Computed values

Compound; Space group; System; Functional; Remark; Surface energy σ [J m⁻²]
Ag2PdSn; P-6m2; (11-20) surface, 4.5 Å film; GGA-PBEsol; -; 0.86
Y2Cu2O5; C2/m; (010) surface, 3.9 Å film; PET-OMat-S (machine-learned potential); -; 1.02
(001) tetragonal TaRh2 surface; I41/amd; 6.0 Å thick layer; LDA; doubtful: it includes the strain energy of another functional's geometry; 3.09
AlB2-type YB2; P6/mmm; (10-11) surface, 20.5 Å film; PET-MAD-S 1.6 (machine-learned potential); -; 2.04
rhombohedral MgSnF6 (magnesium hexafluorostannate); R-3; (11-20) face, 13.3 Å thick layer; r²SCAN; -; 0.85
hexagonal InBi (indium bismuthide); P-6m2; (11-20) face, 8.6 Å thick layer; HSE06; doubtful: it includes the strain energy of another functional's geometry; 0.33
BaPdZnSb2; P4/nmm; (110) surface, 4.8 Å film; HSE06; doubtful: it includes the strain energy of another functional's geometry; 0.63
(100) tetragonal In2Ga3Sb5 surface; I-4m2; 4.4 Å thick layer; GGA-PBEsol; -; 0.42
(110) monoclinic Mn3Fe4 surface; C2/m; 7.6 Å thick layer; SevenNet-l3i5 (machine-learned potential); -; 2.14
(010) orthorhombic FePd5 surface; Cmmm; 22.9 Å thick layer; r²SCAN; doubtful: it includes the strain energy of another functional's geometry; 1.60
(100) tetragonal PoGa2Se4 surface; I4/m; 7.5 Å thick layer; PET-MAD-S 1.6 (machine-learned potential); -; 0.26
(11-20) hexagonal Ti4C2SbP surface; P-6m2; 4.8 Å thick layer; PET-MAD-S 1.6 (machine-learned potential); -; 2.29
TaAsTe; Immm; (001) surface, 12.9 Å film; PET-OMAD-S (machine-learned potential); -; 1.17
(101) tetragonal Ti5Te4 surface; I4/m; 13.8 Å thick layer; PET-OMat-S (machine-learned potential); -; 1.01
(100) trirutile Ta2VO6 surface; -; 4.8 Å thick layer; GGA-PBEsol; not the ground state; 1.19
(110) tetragonal MgTa4Rh5 surface; P4/mmm; 8.2 Å thick layer; MS-PBEl; doubtful: it includes the strain energy of another functional's geometry; 2.44